CePd2Si (Pnma): calculated and measured properties

Net moment
- calculated, r2SCAN: 0 μB/atom
- lab: 0.275 μB (saturation moment per atom, Fe3C type)